Q: What does B2GP-PLYP-D3(BJ)//ωB97X-D3(BJ) give for the gas-phase dissociative electron attachment e⁻ + SiF3(dmae) → SiF2(dmae) + F⁻ (dmae: 2-dimethylaminoethoxo) (remark: not checked against measurements)?
A: The thermodynamic threshold energy at 0 K is 3.44 eV.

Q: What does PBE0-D3(BJ)//ωB97X-D3(BJ) give for the gas-phase dissociative ionization e⁻ + GaHMe → GaH⁺ + CH3 + 2 e⁻ (remark: not checked against measurements)?
A: The thermodynamic threshold energy at 0 K is 9.88 eV.

Q: What does B2GP-PLYP-D3(BJ)//ωB97X-D3(BJ) give for the gas-phase ion-pair formation e⁻ + PMe2(NEt2) → PMe(NEt2)⁺ + CH3⁻ + e⁻ (remark: not checked against measurements)?
A: The thermodynamic threshold energy at 0 K is 8.87 eV.

Task: estimate the PBE0-D3(BJ)//ωB97X-D3(BJ) result for the reaction TeH(SiH3)(g) + e⁻ → Te(SiH3)⁻(g) + H(g) (remark: not checked against measurements).
Answer: thermodynamic threshold energy at 0 K 0.31 eV

Q: What does r2SCAN-D4//ωB97X-D3(BJ) give for the gas-phase dissociative ionization e⁻ + ZnMe(NSi2H6) → ZnMe + NSi2H6⁺ (rearranged) + 2 e⁻ (remark: not checked against measurements)?
A: The thermodynamic threshold energy at 0 K is 9.89 eV.

Q: What does r2SCAN-D4//ωB97X-D3(BJ) give for F-atom loss on electron ionization of gaseous WF4(NH2) (products: WF3(NH2)⁺ + F + 2 e⁻) (remark: not checked against measurements)?
A: The thermodynamic threshold energy at 0 K is 13.07 eV.

Q: What does B2GP-PLYP-D3(BJ)//ωB97X-D3(BJ) give for the reaction Co(SiCl3)(CO)4(g) + e⁻ → Co(SiCl3)(CO)3⁺(g) + CO(g) + 2e⁻ (remark: not checked against measurements; the double hybrid and the other functionals disagree; spin-contaminated)?
A: The thermodynamic threshold energy at 0 K is 11.11 eV.

Task: estimate the B2GP-PLYP-D3(BJ)//ωB97X-D3(BJ) result for the gas-phase ion-pair formation e⁻ + AgCl(NH3) → Ag(NH3)⁺ + Cl⁻ + e⁻ (remark: not checked against measurements).
Answer: thermodynamic threshold energy at 0 K 6.50 eV

Q: What does r2SCAN-D4//ωB97X-D3(BJ) give for the gas-phase dissociative ionization e⁻ + MoCl4(NEtMe) → MoCl3(NEtMe)⁺ + Cl + 2 e⁻ (remark: not checked against measurements)?
A: The thermodynamic threshold energy at 0 K is 9.74 eV.

Q: What does CCSD(T)//ωB97X-D3(BJ) give for the gas-phase ion-pair formation e⁻ + SnMe(vinyl) → SnMe⁺ + C2H3⁻ + e⁻ (remark: not checked against measurements)?
A: The thermodynamic threshold energy at 0 K is 8.91 eV.

Task: estimate the r2SCAN-D4//ωB97X-D3(BJ) result for the gas-phase dissociative electron attachment e⁻ + GaMe2(OtBu) → GaMe(OtBu) + CH3⁻ (remark: not checked against measurements).
Answer: thermodynamic threshold energy at 0 K 3.00 eV

Task: estimate the B2GP-PLYP-D3(BJ)//ωB97X-D3(BJ) result for the dissociative (e,2e) reaction of gas-phase InF(OH)2 leading to neutral In(OH)2 and the F⁺ ion (remark: not checked against measurements).
Answer: thermodynamic threshold energy at 0 K 21.91 eV

Task: estimate the r2SCAN-D4//ωB97X-D3(BJ) result for the gas-phase dissociative ionization e⁻ + AsH2(iPr) → AsH(iPr)⁺ (rearranged) + H + 2 e⁻ (remark: not checked against measurements).
Answer: thermodynamic threshold energy at 0 K 10.82 eV

Task: estimate the r2SCAN-D4//ωB97X-D3(BJ) result for the gas-phase ion-pair formation e⁻ + Zr(SiMe3)Cl3 → Zr(SiMe3)Cl2⁺ (rearranged) + Cl⁻ + e⁻ (remark: not checked against measurements).
Answer: thermodynamic threshold energy at 0 K 7.83 eV

Task: estimate the B2GP-PLYP-D3(BJ)//ωB97X-D3(BJ) result for the gas-phase dissociative ionization e⁻ + AlCl(SH) → Al(SH)⁺ + Cl + 2 e⁻ (remark: not checked against measurements).
Answer: thermodynamic threshold energy at 0 K 11.76 eV

Task: estimate the ωB97M-V//ωB97X-D3(BJ) result for the electron-induced dipolar dissociation of gaseous GaCl(OH) into Cl⁻ and Ga(OH)⁺ (remark: not checked against measurements).
Answer: thermodynamic threshold energy at 0 K 8.12 eV

Q: What does CCSD(T)//ωB97X-D3(BJ) give for the gas-phase dissociative electron attachment e⁻ + Sb(OEt)2 → Sb(OEt) + OEt⁻ (remark: not checked against measurements)?
A: The thermodynamic threshold energy at 0 K is 1.25 eV.

Q: What does r2SCAN-D4//ωB97X-D3(BJ) give for H-atom loss on electron ionization of gaseous GeHCl2 (products: GeCl2⁺ + H + 2 e⁻) (remark: not checked against measurements)?
A: The thermodynamic threshold energy at 0 K is 11.40 eV.

Q: What does B2GP-PLYP-D3(BJ)//ωB97X-D3(BJ) give for the gas-phase ion-pair dissociation e⁻ + RuO2H2 → Ru(O)H2⁺ (rearranged) + O⁻ + e⁻ (remark: not checked against measurements)?
A: The thermodynamic threshold energy at 0 K is 12.74 eV.

Q: What does PBE0-D3(BJ)//ωB97X-D3(BJ) give for gas-phase negative ion formation via e⁻ + WOBr2 → WOBr + Br⁻ (remark: not checked against measurements; a ground state's spin is unsure)?
A: The thermodynamic threshold energy at 0 K is 0.79 eV.

Task: estimate the PBE0-D3(BJ)//ωB97X-D3(BJ) result for the reaction WH2F3(g) + e⁻ → WH2F2⁻(g) + F(g) (remark: not checked against measurements; a ground state's spin is unsure).
Answer: thermodynamic threshold energy at 0 K 3.76 eV

Q: What does r2SCAN-D4//ωB97X-D3(BJ) give for the gas-phase dissociative electron attachment e⁻ + Mg(NMe2)2 → Mg(NMe2) + NMe2⁻ (remark: not checked against measurements)?
A: The thermodynamic threshold energy at 0 K is 2.14 eV.

Task: estimate the ωB97M-V//ωB97X-D3(BJ) result for the gas-phase dissociative electron attachment e⁻ + SeH(OtBu) → SeH⁻ + OtBu (remark: not checked against measurements).
Answer: thermodynamic threshold energy at 0 K 0.08 eV

Q: What does ωB97M-V//ωB97X-D3(BJ) give for the gas-phase dissociative electron attachment e⁻ + MoO2Cl2(NMe3) → MoO2Cl(NMe3)⁻ + Cl (remark: not checked against measurements; far from the other functionals; a ground state's spin is unsure)?
A: The thermodynamic threshold energy at 0 K is 1.98 eV.

Task: estimate the PBE0-D3(BJ)//ωB97X-D3(BJ) result for the reaction InH2(OH)(g) + e⁻ → InH2(g) + OH⁻(g) (remark: not checked against measurements).
Answer: thermodynamic threshold energy at 0 K 2.20 eV

Task: estimate the CCSD(T)//ωB97X-D3(BJ) result for the gas-phase dissociative electron attachment e⁻ + Al(OH)3 → Al(OH)2 + OH⁻ (remark: not checked against measurements).
Answer: thermodynamic threshold energy at 0 K 3.78 eV

Task: estimate the r2SCAN-D4//ωB97X-D3(BJ) result for the gas-phase dissociative electron attachment e⁻ + WO2(NH2)2 → WO2(NH2)⁻ + NH2 (remark: not checked against measurements).
Answer: thermodynamic threshold energy at 0 K 2.61 eV

Q: What does ωB97M-V//ωB97X-D3(BJ) give for the electron-induced dipolar dissociation of gaseous SeH(SH) into H⁻ and Se(SH)⁺ (remark: not checked against measurements; a ground state's spin is unsure)?
A: The thermodynamic threshold energy at 0 K is 11.15 eV.

Q: What does PBE0-D3(BJ)//ωB97X-D3(BJ) give for the gas-phase ion-pair formation e⁻ + GeH3(iPr) → GeH3⁻ + iPr⁺ + e⁻ (remark: not checked against measurements)?
A: The thermodynamic threshold energy at 0 K is 8.69 eV.

Q: What does r2SCAN-D4//ωB97X-D3(BJ) give for the dissociative (e, 2e) ionisation of an isolated Ga(allyl) molecule into allyl⁺ and atomic gallium (remark: not checked against measurements)?
A: The thermodynamic threshold energy at 0 K is 10.49 eV.

Task: estimate the PBE0-D3(BJ)//ωB97X-D3(BJ) result for the gas-phase dissociative ionization e⁻ + Ru(EtCp) → Ru⁺ + EtCp + 2 e⁻ (remark: not checked against measurements; an atom's spin-orbit lowering may be too small).
Answer: thermodynamic threshold energy at 0 K 10.35 eV

Task: estimate the CCSD(T)//ωB97X-D3(BJ) result for the gas-phase dissociative ionization e⁻ + GeH2(OMe)2 → GeH2(OMe)⁺ + OCH3 + 2 e⁻ (remark: not checked against measurements).
Answer: thermodynamic threshold energy at 0 K 11.25 eV